AlGa (C2/m), +3% (001) biaxial strain | LDA (remark: doubtful: the k-mesh, or the interpolation on it, may be too coarse) | near-Fermi-level density of states (DOS, window half-width ≈ 0.2 eV): 0.374 states/eV per atom